Task: estimate the r²SCAN result for Ce3AuS6 [#36].
Answer: mean Bader charge (Ce) 1.96 e, mean Bader charge (Au) 0.19 e and mean Bader charge (S) -1.01 e